First-principles data

According to MS1, the (11-20) HfZr2TiN4 surface in P3m1 (7.7 Å film) (remark: doubtful: it includes the strain energy of another functional's geometry) has a specific surface energy of 2.43 J/m^2.
At the BEEF-vdW level, the (101) Ti5AlSb2 surface in I4/mcm (6.9 Å film) (remark: doubtful: it includes the strain energy of another functional's geometry) shows a specific surface energy of 1.67 J/m^2.